Simulation summary

Within r²SCAN+rVV10//rev-vdW-DF2, the reaction NH3* → NH2* + H* on Rh(211) precovered with 2.8 CH2CHCH2 per nm² (1.07 nm² cell) (remark: the same calculation in rev-vdW-DF2 missed its lab check on clean surfaces' barriers; the slab's lower magnetic state isn't used) is found to have an activation barrier from the adsorbed reactant of 1.31 eV, a reverse activation barrier from the separately adsorbed products of 1.46 eV, an energy of the transition state relative to the gas-phase reactant of 0.28 eV and an energy of the transition state less that on the clean surface, both relative to the gas of 0.75 eV.

the loss of one H atom from adsorbed HCOOH to the Ir(211) surface, leaving HCOO* and H*, at a CH$_2$CHCH$_2$ precoverage of 1.8 per nm² (supercell area of 1.09 nm²) was studied in rev-vdW-DF2 (remark: this method missed its lab check on clean surfaces' barriers; the barrier may be too low, as DFT didn't follow the whole path), where its activation barrier from the adsorbed reactant equals 0.27 eV, its reverse activation barrier from the separately adsorbed products equals 1.42 eV and its energy of the transition state less that on the clean surface, both relative to the gas equals 0.05 eV.